Simulation summary

1. beta-Si3N4 in P63/m, Ti on Si's site next to interstitial H, charge -1: r2SCAN avg. Bader charge (2 N sites, 1.8 Å from defect center) -2.08 e, avg. Bader charge (2 Si sites, 2.2 Å from defect center) 3.09 e, partial charge q from Bader analysis of one N atom 2.4 Å away from the defect center, the lower in signed value of 2 types there -2.30 e, Bader charge on a single N atom at 2.4 Å from the defect centre, the higher of 2 distinct values there -2.09 e, q_Bader(N) for one atom 2.6 Å from the defect center -2.31 e, q_Bader(N) for one atom 2.7 Å from the defect center -2.12 e
2. α-cristobalite SiO₂(101) with 4.9 Q³ silanols/nm², N atom (in C12H31AlN3; bonded to 2 C and Al) of reacted Al(NEt2)3 (turned into C12H31AlN3 (with H from the slab, on O)), surface concentration Γ = 0.61 nm⁻²: r2SCAN on r2SCAN+rVV10 geometries (remark: other products may be lower) N Bader charge (ground state) -1.50 e, Bader charge of N with the core hole (hole charge included) -1.30 e, increase in the adsorbate's Bader electron population with the core hole (an overestimate of the charge transfer) 0.08